a-SiO$_2$ with a surface OH coverage of 4.1 per nm², reaction O-[C3H9Si]* + Ru(EtCp)2 → O-Ru(EtCp)* + [C3H9Si]EtCp (Ru(EtCp)2 = bis(ethylcyclopentadienyl)ruthenium) at a full inhibitor layer of hexamethyldisilazane (bound by SiMe3(NHSiMe3) + H* → SiC3H9* + SiC3H11N; 2.8 per nm²), less one molecule per cell,, 1.45 nm² cell, gas at 10 Pa
functional: transition-state theory on rev-vdW-DF2//r²SCAN+rVV10
remark: not checked against measurements; a higher saddle may lie on the way; from a constrained structure, not a true saddle; one patch of a glass that a learned potential made; the slab has a lower form; with estimated vibrations
log10 of the forward rate constant from the adsorbed state (s⁻¹) at 250 °C: -26.0